DFT results

Calculations on C4H10Cl2N10Zn [C2/c] (+3.6% biaxial strain in the (001) plane) with ωB97X yield a calculated band gap of 10.44 eV.